formula & symmetry & system & method & remark & result \\
\hline
pentamolybdenum trisilicide & I4/mcm, tetragonal & ideal stoichiometry & RPBE + transition-state theory with r²SCAN vibrations & the same calculation in r2SCAN missed its lab check on diffusion in compounds; a lower path may exist & Arrhenius activation energy at 300 °C of the net-transport (not tracer) diffusivity of Si (in the basal plane) 5.13 eV; log10 of the net-transport (not tracer) diffusivity of Si in cm²/s at 100 °C (in the basal plane) -68.9; log10 of the net-transport (not tracer) diffusivity of Si in cm²/s at 300 °C (in the basal plane) -44.7; log10 of the net-transport (not tracer) diffusivity of Si in cm²/s at 400 °C (in the basal plane) -38.0 \\
gaseous Sn(CH2SiMe3)Cl3⁺ & - & doublet, cation of: trichloro(trimethylsilylmethyl)tin & ωB97X-D3(BJ) & the ion is at best metastable & zero-point energy 3.806 eV \\
ZrO2/SiO2 on Si(001) & - & Si atom (bonded to 4 Si at 2.32 to 2.38 Å; 1.8 Å into the Si from the Si/SiO2 interface at the channel's lower face) in a stack & r²SCAN ΔSCF on HSE06 geometries & atoms' shifts narrowly missed their lab check; one small model of the interface; the frozen core made Si's shifts 12% too large in test molecules & core-level Si 2p binding-energy shift (relative to the mean line inside the Si) -0.18 eV \\
α-cristobalite SiO2(101) with 4.9 single silanols per nm², then modified (added HCl: 0.6 per nm²) & - & recoil ejection of Cl from the surface, Cl atom 1.59 Å below the topmost atom, with 1 Cl-Si bond to the surface, recoil along the outward surface normal, 1.63 nm² cell, 0 K & r²SCAN molecular dynamics & not checked against measurements; from the kinematics of one elastic head-on hit from behind, so not a sputtering threshold & minimum He ion energy to give the threshold recoil 18.1 eV; minimum Ne ion energy to give the threshold recoil 7.14 eV; minimum Ar ion energy to give the threshold recoil 6.63 eV; minimum Kr ion energy to give the threshold recoil 7.90 eV; minimum Xe ion energy to give the threshold recoil 9.86 eV; minimum electron energy to give the threshold recoil 97.4 keV \\
Cl_O in a-Ga2O3 & - & O site, d(Ga–O) = 1.81, 1.89, 1.90 Å in the defect-free cell & DD-PBE0 & a learned potential made the glass; not checked against measurements; one site in one model & reaction energy of filling the O vacancy (negative if favourable) (from ½Cl2, charge 0 when empty and +1 when filled, Fermi level at the conduction band minimum) 0.22 eV; reaction energy of filling the O vacancy (negative if favourable) (from ½Cl2, charge +2 when empty and +1 when filled, Fermi level at the conduction band minimum) -3.92 eV \\
the reaction MoF6* → MoF5* + F* on Mo(111) & - & - & harmonic transition-state theory on optB88-vdW//rev-vdW-DF2 & the same calculation in rev-vdW-DF2 missed its lab check on barriers; the saddle is mainly another motion than the bond's breaking & log10 of the forward rate constant in s⁻¹ (200 °C) 10.6; log10 of the forward rate constant in s⁻¹ (300 °C) 10.7; log10 of the forward rate constant in s⁻¹ (400 °C) 10.8; log10 of the backward rate constant in s⁻¹ (300 °C, per site at unit coverages) -6.5; log10 of the reaction probability per collision from the gas (300 °C) 0.0 \\
iridium ditelluride & C2, monoclinic & r2SCAN cell and atomic positions, with c > a > b & PBEsol + Boltzmann transport with a constant mean free path & not checked against measurements; without dispersion, so weakly bound layers or chains may lie too far apart & transverse orbital magnetoresistance Δρ/ρ (averaged over three axes, with field times mean free path at 100 T nm) 4.0 %; transverse orbital magnetoresistance Δρ/ρ (averaged over three axes, with field times mean free path at 1000 T nm) 150 %; longitudinal orbital magnetoresistance Δρ/ρ (averaged over three axes, with field times mean free path at 100 T nm) 2.4 %; longitudinal orbital magnetoresistance Δρ/ρ (averaged over three axes, with field times mean free path at 1000 T nm) 41 % \\
pair of neutral V and As atoms in vacuum & - & pair energy minus the sum of the isolated-atom energies, lowest state found & scalar-relativistic MP2 & not checked against measurements & interaction energy (1.2 Å apart) 41.61 eV; interaction energy (1.3 Å apart) 25.88 eV; interaction energy (1.4 Å apart) 15.96 eV; interaction energy (1.5 Å apart) 9.178 eV; interaction energy (1.6 Å apart) 4.567 eV; interaction energy (1.8 Å apart) 0.133 eV \\
the aqueous oxidation of the Si-H bond of Si(SiH3)3-H (a cluster model of silicon) by H2O2 & - & 3 further explicit waters, etchant at 1 mol/L, multistep oxidation & LC-ωPBE-D3(BJ)/SMD//B3LYP-D4 & this method missed its lab check & Gibbs energy of the reactant complex relative to the separated reactants (25 °C) 30.7 kJ/mol; Gibbs energy of the first transition state relative to the separated reactants (Si-O forms and 2 H transfers, 25 °C) 119.0 kJ/mol; Gibbs energy of the intermediate relative to the separated reactants (adduct, 25 °C) 116.9 kJ/mol; Gibbs energy of the second transition state relative to the separated reactants (H-O forms, Si-H breaks and O-O breaks, 25 °C) 173.3 kJ/mol; Gibbs energy of the product complex relative to the separated reactants (25 °C) -379.5 kJ/mol \\
B solute atom at the [001] symmetric tilt Σ5 (210) grain boundary in face-centred cubic Cu & - & Cu substitutional site, 2.6 Å off the boundary plane, 1 solute/0.86 nm² & DFT-r2SCAN & this method missed its lab check & segregation energy from an interstitial site in bulk Cu (negative if bound) -0.80 eV \\
aqueous-phase [Ru(C3H4N2)(OH)(H2O)4]+ & - & octahedral, singlet, ligand bound by 1 ring N, protonated at ring N; ligand, in any protonation state: imidazole & B3LYP-D4/C-PCM with no outer waters & - & highest harmonic wavenumber 3815 cm-1 \\
(2×2)-O_hcp/Ru(0001) at θ_O = 0.25 & - & surface Ru atom (bonded to 9 Ru, and to O of the adsorbate; 1.2 Å below the adsorbate-free surface's top heavy atom) beside intact adsorbed MeOH, adsorbed at an areal density of 0.99/nm² & PBEsol ΔSCF on r²SCAN+rVV10 geometries & - & core-level Ru 3d5/2 binding energy (from the Fermi level, calibrated to one measured line) 279.75 eV; core-level Ru 3d5/2 binding-energy shift (relative to the substrate's own line) -0.24 eV \\